Simulation summary

[GGA-PBEsol] LuAl2 [No. 227], missing Lu atom neighboring the O interstitial (remark: not checked against measurements): formation energy above that of the most favorable O site, at the Al-rich extreme where the formation energy of a native defect falls to zero = 0.73 eV, formation energy above that of the most favorable O site, at the Lu-rich extreme where the formation energy of a native defect falls to zero = 2.77 eV, relative formation energy of O (most stable site = 0) at chemical potentials midway between the two limits = 1.75 eV
[r²SCAN] Ti5Si3 [No. 193], missing Ti atom neighboring the O interstitial, vacancy on the 4d Ti site (remark: not checked against measurements; a lower pair with a displaced host atom isn't counted; only metastable, as the same atoms are lower as a pair): formation energy above that of the most favorable O site, at the Ti-rich extreme where the formation energy of a native defect falls to zero = 6.51 eV, formation energy above that of the most favorable O site, at the Si-rich extreme where the formation energy of a native defect falls to zero = 4.94 eV, relative formation energy of O (most stable site = 0) at chemical potentials midway between the two limits = 5.73 eV
[GGA-PBEsol] LuSi [Cmcm], interstitial O next to a vacancy of Lu (remark: not checked against measurements; probably only metastable against splitting into two defects): formation energy above that of the most favorable O site, at the Lu-rich extreme where the formation energy of a native defect falls to zero = 5.73 eV, formation energy above that of the most favorable O site, at the Si-rich extreme where the formation energy of a native defect falls to zero = 1.25 eV, relative formation energy of O (most stable site = 0) at chemical potentials midway between the two limits = 3.02 eV
[GGA-PBEsol] Al3Ni5 [No. 65], missing Ni atom neighboring the O interstitial, vacancy on the 2a Ni site, with the a axis shorter than b (remark: not checked against measurements; a lower pair with a displaced host atom isn't counted): formation energy above that of the most favorable O site, at the Ni-rich extreme where the formation energy of a native defect falls to zero = 0.82 eV, formation energy above that of the most favorable O site, at the Al-rich extreme where the formation energy of a native defect falls to zero = 0.82 eV, relative formation energy of O (most stable site = 0) at chemical potentials midway between the two limits = 0.82 eV
[r²SCAN] Al3Zr4 [No. 191], missing Al atom neighboring the O interstitial (remark: not checked against measurements; a lower pair with a displaced host atom isn't counted): formation energy above that of the most favorable O site, at the Zr-rich extreme where the formation energy of a native defect falls to zero = 0.47 eV, formation energy above that of the most favorable O site, at the Al-rich extreme where the formation energy of a native defect falls to zero = 2.25 eV, relative formation energy of O (most stable site = 0) at chemical potentials midway between the two limits = 1.36 eV
[GGA-PBEsol] NiSi [No. 62], O interstitial, having pushed one Ni off its site (remark: not checked against measurements): formation energy above that of the most favorable O site, at the Ni-rich extreme where the formation energy of a native defect falls to zero = 0.25 eV, formation energy above that of the most favorable O site, at the Si-rich extreme where the formation energy of a native defect falls to zero = 2.01 eV, relative formation energy of O (most stable site = 0) at chemical potentials midway between the two limits = 0.98 eV